Relaxed structures from a DFT study of the reaction NMe2* → NMe* + CH3* (ligand's decomposition on a metal; following HNMe2 → NMe2* + H) on bare Rh(111)

They can include metastable forms and reference structures, such as a clean host or a free molecule. Learned potentials proposed many of the starting structures, and made any amorphous part.

A slab (C2H6NRh64, net moment 1.2 μB), relaxed in r2SCAN+rVV10 with the first 32 atoms held:
73
Lattice="10.7142 0 0 -5.3571 9.2788 0 0 0 22.5" pbc="T T F"
Rh 0 1.546 6
Rh 2.679 1.546 6
Rh 5.357 1.546 6
Rh 8.036 1.546 6
Rh -1.339 3.866 6
Rh 1.339 3.866 6
Rh 4.018 3.866 6
Rh 6.696 3.866 6
Rh -2.679 6.186 6
Rh 0 6.186 6
Rh 2.679 6.186 6
Rh 5.357 6.186 6
Rh -4.018 8.506 6
Rh -1.339 8.506 6
Rh 1.339 8.506 6
Rh 4.018 8.506 6
Rh 1.339 0.773 8.187
Rh 4.018 0.773 8.187
Rh 6.696 0.773 8.187
Rh 9.375 0.773 8.187
Rh 0 3.093 8.187
Rh 2.679 3.093 8.187
Rh 5.357 3.093 8.187
Rh 8.036 3.093 8.187
Rh -1.339 5.413 8.187
Rh 1.339 5.413 8.187
Rh 4.018 5.413 8.187
Rh 6.696 5.413 8.187
Rh -2.679 7.732 8.187
Rh 0 7.732 8.187
Rh 2.679 7.732 8.187
Rh 5.357 7.732 8.187
Rh 0.003 0.002 10.338
Rh 2.686 0.007 10.344
Rh 5.353 0.012 10.349
Rh 8.031 0.009 10.341
Rh 1.349 2.323 10.343
Rh 4.022 2.322 10.316
Rh 9.371 2.321 10.34
Rh 0 4.637 10.337
Rh 2.687 4.631 10.349
Rh 8.026 4.634 10.343
Rh -1.341 6.961 10.338
Rh 1.344 6.962 10.341
Rh 4.023 6.952 10.342
Rh 6.696 6.956 10.34
Rh 6.686 2.333 10.36
Rh 5.364 4.624 10.36
Rh 0.006 1.542 12.5
Rh 8.037 1.538 12.498
Rh -1.322 3.864 12.49
Rh 1.306 3.891 12.491
Rh -2.671 6.202 12.49
Rh 0.01 6.192 12.496
Rh 2.684 6.187 12.503
Rh 5.35 6.192 12.499
Rh -4.019 8.513 12.5
Rh -1.334 8.464 12.492
Rh 1.343 8.51 12.503
Rh 4.019 8.507 12.5
Rh 2.647 1.528 12.579
Rh 5.381 1.53 12.587
Rh 4.016 3.895 12.586
Rh 6.754 3.9 12.607
N 4.005 2.312 13.763
C 7.015 4.068 14.657
H 7.926 4.614 14.92
H 7.073 3.055 15.064
H 6.148 4.6 15.058
C 3.952 2.279 15.212
H 3.945 1.241 15.553
H 3.042 2.779 15.556
H 4.823 2.79 15.628

A slab (C2H6NRh64, net moment 1.5 μB), relaxed in r2SCAN+rVV10 with the first 32 atoms held:
73
Lattice="10.7142 0 0 -5.3571 9.2788 0 0 0 22.5" pbc="T T F"
Rh 0 1.546 6
Rh 2.679 1.546 6
Rh 5.357 1.546 6
Rh 8.036 1.546 6
Rh -1.339 3.866 6
Rh 1.339 3.866 6
Rh 4.018 3.866 6
Rh 6.696 3.866 6
Rh -2.679 6.186 6
Rh 0 6.186 6
Rh 2.679 6.186 6
Rh 5.357 6.186 6
Rh -4.018 8.506 6
Rh -1.339 8.506 6
Rh 1.339 8.506 6
Rh 4.018 8.506 6
Rh 1.339 0.773 8.187
Rh 4.018 0.773 8.187
Rh 6.696 0.773 8.187
Rh 9.375 0.773 8.187
Rh 0 3.093 8.187
Rh 2.679 3.093 8.187
Rh 5.357 3.093 8.187
Rh 8.036 3.093 8.187
Rh -1.339 5.413 8.187
Rh 1.339 5.413 8.187
Rh 4.018 5.413 8.187
Rh 6.696 5.413 8.187
Rh -2.679 7.732 8.187
Rh 0 7.732 8.187
Rh 2.679 7.732 8.187
Rh 5.357 7.732 8.187
Rh 0.002 0.002 10.33
Rh 2.681 0.011 10.349
Rh 5.352 0.01 10.349
Rh 8.03 0.002 10.338
Rh -1.338 2.32 10.342
Rh 1.35 2.316 10.349
Rh 6.688 2.32 10.334
Rh 0.003 4.638 10.344
Rh 2.684 4.631 10.349
Rh 5.354 4.632 10.334
Rh 8.029 4.636 10.343
Rh -4.017 6.96 10.342
Rh -1.339 6.962 10.345
Rh 1.335 6.957 10.341
Rh 4.017 6.954 10.338
Rh 4.01 2.315 10.351
Rh 8.074 1.519 12.499
Rh -0.016 1.555 12.488
Rh -1.356 3.867 12.496
Rh 1.347 3.872 12.494
Rh -2.687 6.171 12.496
Rh -0.003 6.184 12.504
Rh 2.684 6.179 12.496
Rh 5.353 6.234 12.5
Rh -4.018 8.488 12.487
Rh -1.331 8.51 12.494
Rh 1.335 8.514 12.496
Rh 4.007 8.5 12.492
Rh 2.617 1.513 12.628
Rh 5.355 1.529 12.598
Rh 4.002 3.873 12.598
Rh 6.714 3.876 12.588
N 5.372 3.102 13.798
C 2.356 1.391 14.677
H 1.421 0.89 14.945
H 3.199 0.826 15.083
H 2.346 2.41 15.072
C 5.434 3.135 15.243
H 6.339 2.626 15.584
H 5.455 4.173 15.587
H 4.56 2.635 15.667

A slab (C2H6NRh64, net moment 1.1 μB), relaxed in r2SCAN+rVV10 with the first 32 atoms held:
73
Lattice="10.7142 0 0 -5.3571 9.2788 0 0 0 22.5" pbc="T T F"
Rh 0 1.546 6
Rh 2.679 1.546 6
Rh 5.357 1.546 6
Rh 8.036 1.546 6
Rh -1.339 3.866 6
Rh 1.339 3.866 6
Rh 4.018 3.866 6
Rh 6.696 3.866 6
Rh -2.679 6.186 6
Rh 0 6.186 6
Rh 2.679 6.186 6
Rh 5.357 6.186 6
Rh -4.018 8.506 6
Rh -1.339 8.506 6
Rh 1.339 8.506 6
Rh 4.018 8.506 6
Rh 1.339 0.773 8.187
Rh 4.018 0.773 8.187
Rh 6.696 0.773 8.187
Rh 9.375 0.773 8.187
Rh 0 3.093 8.187
Rh 2.679 3.093 8.187
Rh 5.357 3.093 8.187
Rh 8.036 3.093 8.187
Rh -1.339 5.413 8.187
Rh 1.339 5.413 8.187
Rh 4.018 5.413 8.187
Rh 6.696 5.413 8.187
Rh -2.679 7.732 8.187
Rh 0 7.732 8.187
Rh 2.679 7.732 8.187
Rh 5.357 7.732 8.187
Rh 0.003 0.001 10.338
Rh 2.691 0.005 10.342
Rh 8.034 0.001 10.337
Rh 1.348 2.317 10.344
Rh 4.025 2.315 10.333
Rh 0.004 4.633 10.328
Rh 2.683 4.627 10.34
Rh 5.355 4.628 10.341
Rh 8.03 4.637 10.331
Rh -4.018 6.962 10.342
Rh -1.338 6.966 10.333
Rh 1.341 6.966 10.342
Rh 4.019 6.956 10.336
Rh 5.355 0.019 10.36
Rh 6.685 2.319 10.356
Rh 9.362 2.308 10.368
Rh 0.012 1.541 12.502
Rh -1.33 3.878 12.492
Rh 1.303 3.888 12.485
Rh 6.734 3.923 12.481
Rh -2.674 6.192 12.496
Rh 0.001 6.182 12.492
Rh 2.687 6.177 12.5
Rh 5.354 6.188 12.501
Rh -4.013 8.512 12.503
Rh -1.34 8.457 12.495
Rh 1.343 8.462 12.482
Rh 4.034 8.488 12.493
Rh 2.663 1.53 12.572
Rh 8.054 1.551 12.55
Rh 4.015 3.899 12.578
Rh 5.411 1.538 12.745
N 3.933 2.361 13.801
H 7.857 1.388 14.412
C 6.708 1.458 14.418
H 6.423 0.566 14.984
H 6.518 2.362 15
C 3.773 2.426 15.239
H 2.786 2.831 15.473
H 3.863 1.425 15.67
H 4.533 3.079 15.676

A slab (C2H6NRh64, net moment 1.4 μB), relaxed in r2SCAN+rVV10 with the first 32 atoms held:
73
Lattice="10.7142 0 0 -5.3571 9.2788 0 0 0 22.5" pbc="T T F"
Rh 0 1.546 6
Rh 2.679 1.546 6
Rh 5.357 1.546 6
Rh 8.036 1.546 6
Rh -1.339 3.866 6
Rh 1.339 3.866 6
Rh 4.018 3.866 6
Rh 6.696 3.866 6
Rh -2.679 6.186 6
Rh 0 6.186 6
Rh 2.679 6.186 6
Rh 5.357 6.186 6
Rh -4.018 8.506 6
Rh -1.339 8.506 6
Rh 1.339 8.506 6
Rh 4.018 8.506 6
Rh 1.339 0.773 8.187
Rh 4.018 0.773 8.187
Rh 6.696 0.773 8.187
Rh 9.375 0.773 8.187
Rh 0 3.093 8.187
Rh 2.679 3.093 8.187
Rh 5.357 3.093 8.187
Rh 8.036 3.093 8.187
Rh -1.339 5.413 8.187
Rh 1.339 5.413 8.187
Rh 4.018 5.413 8.187
Rh 6.696 5.413 8.187
Rh -2.679 7.732 8.187
Rh 0 7.732 8.187
Rh 2.679 7.732 8.187
Rh 5.357 7.732 8.187
Rh 0.002 0.003 10.338
Rh 2.684 0.007 10.345
Rh 5.351 0.007 10.344
Rh -1.339 2.318 10.34
Rh 1.347 2.322 10.342
Rh 4.018 2.319 10.316
Rh 6.687 2.32 10.346
Rh -0.005 4.633 10.35
Rh 2.68 4.632 10.344
Rh 8.033 4.636 10.333
Rh -1.341 6.963 10.333
Rh 1.341 6.962 10.341
Rh 4.018 6.957 10.336
Rh 6.695 6.958 10.343
Rh 8.032 0.013 10.358
Rh 5.362 4.625 10.366
Rh 0.03 1.527 12.497
Rh 8.035 1.529 12.539
Rh -1.321 3.875 12.533
Rh 1.306 3.89 12.488
Rh 6.721 3.9 12.523
Rh -2.68 6.218 12.491
Rh 0.006 6.192 12.494
Rh 2.683 6.187 12.502
Rh 5.348 6.192 12.503
Rh -4.02 8.509 12.503
Rh -1.336 8.463 12.49
Rh 1.338 8.507 12.502
Rh 4.02 8.5 12.498
Rh 2.648 1.532 12.592
Rh 5.354 1.522 12.575
Rh 4.011 3.9 12.587
N 4.01 2.324 13.77
C 8.071 3.111 14.173
H 8.047 2.079 14.591
H -1.75 3.606 14.615
H 7.187 3.643 14.592
C 4.005 2.313 15.22
H 3.992 1.281 15.579
H 3.12 2.837 15.59
H 4.9 2.816 15.596
